DFT results

A neutral O vacancy (5-fold site) in Ca6RuO8 in I4/mmm (30-atom simulation cell) was studied in r2SCAN (remark: doubtful: the average over energy may be far from the value at the Fermi level itself, and can even change the other way), where its density of states within about 0.4 eV of the Fermi level equals 0.117 states/eV per atom and its spin polarisation near the Fermi level equals -98.42 %.

Within LDA, a Pb substitutional on Sn in Ti2ZnSn in P4/mmm (1 of 8 replaced) is found to have a density of states within about 0.4 eV of the Fermi level of 0.837 states/eV per atom.

A neutral In vacancy (10-fold site) in Au2AgIn2 in Pmmn (30-atom simulation cell) was studied in r2SCAN, where its density of states within about 0.4 eV of the Fermi level equals 0.328 states/eV per atom.

Ca3Ag7Zn2 in R-3m was studied in HSE06, where its density of states within about 0.4 eV of the Fermi level equals 0.396 states/eV per atom.

Within TASK, Hf3MoC2Si2 in P3m1 is found to have a density of states within about 0.4 eV of the Fermi level of 0.266 states/eV per atom.

A neutral Cu vacancy in Au2CuZn4 in R-3m (28-atom simulation cell) was studied in r2SCAN+SOC (remark: doubtful), where its density of states within about 0.4 eV of the Fermi level equals 0.251 states/eV per atom.

A Mo substitutional on Ru (next to 4 Al and 4 Ti) in Ti2Ru3IrAl2 in P4/mmm (1 of 12 replaced) was studied in LDA, where its density of states within about 0.4 eV of the Fermi level equals 0.489 states/eV per atom.

Within HSEsol, ordered Ta1.5Nb2.5N3 in Amm2 is found to have a density of states within about 0.4 eV of the Fermi level of 0.284 states/eV per atom and an energy of mixing from Nb4N3 and Ta4N3 in the I4/mmm structure of 0.489 meV/atom.

A neutral In vacancy in ordered TiIn0.5Ga0.5 in P4/mmm (32-atom simulation cell) was studied in HISS, where its density of states within about 0.4 eV of the Fermi level equals 0.498 states/eV per atom.

Within WC, a Nb substitutional on vanadium in C15 TaV2 in Fd-3m (1 of 16 replaced) is found to have a density of states within about 0.4 eV of the Fermi level of 1.255 states/eV per atom.

Within rev-vdW-DF2, a Se substitutional on C (next to 4 Mo and 2 W) in ordered W0.5Mo0.5C in Imm2 (1 of 16 replaced) is found to have a density of states within about 0.4 eV of the Fermi level of 0.189 states/eV per atom.

Neutral Mo on the Ag site in NbMo5PtAg in Pmm2 (32-atom simulation cell) was studied in HSE06, where its density of states within about 0.4 eV of the Fermi level equals 0.729 states/eV per atom.

Au2AgZn in P4/mmm was studied in SG4, where its density of states within about 0.4 eV of the Fermi level equals 0.264 states/eV per atom.

A W substitutional on Zr in Sc3Zr3FeBi2 in P-62m (16.7% W doping) was studied in MGGAC (remark: doubtful: the cells may differ in a second way, such as a distortion that only some of them made, so their differences needn't come from the stated change), where its density of states within about 0.4 eV of the Fermi level equals 0.794 states/eV per atom.

NbMo3As6 in Cm was studied in r2SCAN+D3(BJ)-ATM, where its density of states within about 0.4 eV of the Fermi level equals 0.398 states/eV per atom.

Neutral Ni on the Mg site (14-fold site) in Mg3Ni2In2 in R-3m (28-atom simulation cell) was studied in HSE12s, where its density of states within about 0.4 eV of the Fermi level equals 0.274 states/eV per atom.

Within GFN1-xTB (tight binding), a neutral C vacancy (site 1 of 4) in ordered Ge0.75Si0.25C in Pm (32-atom simulation cell) (remark: doubtful: it relaxed to a cell whose proportions differ from the given one's by over 8%) is found to have a density of states within about 0.4 eV of the Fermi level of 0.289 states/eV per atom.

Within PBEsol, Ba2CaYTe4 in P2/m is found to have a density of states within about 0.4 eV of the Fermi level of 0.304 states/eV per atom.

Na substituting for Fe in FeSi2 in P4/mmm (5.56% Na) was studied in HSE06, where its density of states within about 0.4 eV of the Fermi level equals 0.219 states/eV per atom.

Within PBEsol, neutral Ge on the Co site (site 3 of 5) in FeCo14Ge in P4/mmm (32-atom simulation cell) is found to have a density of states within about 0.4 eV of the Fermi level of 1.246 states/eV per atom, a spin polarisation near the Fermi level of -45.60 %, a net spin moment of the cell of 42.07 μB and a largest spin moment on one atom of 2.385 μB.

Within rVV10, Ag substituting for Sb (3-fold site) in Sb2AsS2 in C2/m (1 in 12) is found to have a density of states within about 0.4 eV of the Fermi level of 0.163 states/eV per atom.

Within r2SCAN+rVV10, FePtCu2 in I-4m2 is found to have a density of states within about 0.4 eV of the Fermi level of 0.557 states/eV per atom, a spin polarisation near the Fermi level of -55.57 % and a largest spin moment on one atom of 3.345 μB.

Within AM05, Ag5Sn in R32 is found to have a density of states within about 0.4 eV of the Fermi level of 0.279 states/eV per atom.

HfPd5Cu2 in C2/m was studied in optB88-vdW, where its density of states within about 0.4 eV of the Fermi level equals 0.270 states/eV per atom.

Within HSE06, a Sb substitutional on Mo in SrMoF6 in R-3 (1 of 4 replaced) is found to have a density of states within about 0.4 eV of the Fermi level of 0.001 states/eV per atom, a net spin moment of the cell of 7 μB and a largest spin moment on one atom of 1.286 μB.

Within r2SCAN+SOC, an As substitutional on Sn in K2NbSnO6 in Fm-3m (1 of 4 replaced) is found to have a density of states within about 0.4 eV of the Fermi level of 0.408 states/eV per atom.

Within LDA, Ca4LaSe5 in I4/mmm is found to have a density of states within about 0.4 eV of the Fermi level of 0.164 states/eV per atom.

LaPtAs in P-6m2 was studied in r2SCAN, where its density of states within about 0.4 eV of the Fermi level equals 0.325 states/eV per atom.

W3ReSSe7 in Pm was studied in rVV10, where its density of states within about 0.4 eV of the Fermi level equals 0.257 states/eV per atom and its largest spin moment on one atom equals 0.000 μB.

Within LDA, FeCo3Ga2 in P4/mmm is found to have a density of states within about 0.4 eV of the Fermi level of 0.655 states/eV per atom, a spin polarisation near the Fermi level of -22.80 % and a largest spin moment on one atom of 2.740 μB.

Within LDA, a neutral P vacancy in La2PTe in R3m (28-atom simulation cell) is found to have a density of states within about 0.4 eV of the Fermi level of 0.610 states/eV per atom.

Within vdW-DF3-opt2, neutral Ti on the Pd site (14-fold site) in Ti3Pd4 in R-3 (28-atom simulation cell) is found to have a density of states within about 0.4 eV of the Fermi level of 1.168 states/eV per atom.